We ran HSE06 on a Ga vacancy near the interface of amorphous SiO2 on amorphous InGaZnO4 (model 2) (2.4 Å into the amorphous InGaZnO4 from interface 1) (remark: one site in one model; a metastable level; the defect moves or rebonds away from this site; includes a wider rearrangement of the stack; this method missed its lab check) and found that its (-2/-3) charge transition level above the VBM of amorphous InGaZnO₄ is 1.39 eV.
When V_O + N near the interface of a-Al₂O₃ on a-InGaZnO₄ (0.6 Å into the amorphous Al2O3 from interface 1) is calculated with HISS (remark: one site in one model; a metastable level in HSE06; includes a wider rearrangement of the stack; its depth differs with its charge; the same calculation in HSE06 missed its lab check), the (+1/0) charge transition level above the VBM of amorphous InGaZnO₄ is 2.20 eV.
When interstitial O near the interface of amorphous HfO2 on amorphous InGaZnO4 (1.4 Å into the amorphous InGaZnO4 from interface 1, bonded to 1 O at charge +2, bonded to 1 Ga + 3 Zn at charge -2) is calculated with HSE06 (remark: one site in one model; a metastable level; the glass itself may hold the carrier; the defect moves or rebonds away from this site; this method missed its lab check), the (+1/0) charge transition level above the VBM of amorphous InGaZnO₄ is 0.88 eV, the E_CBM(a-InGaZnO₄) − ε(+1/0) is 1.75 eV, the (+1/0) charge transition level above the VBM of amorphous HfO₂ is 0.62 eV and the E_CBM(a-HfO₂) − ε(+1/0) is 4.94 eV.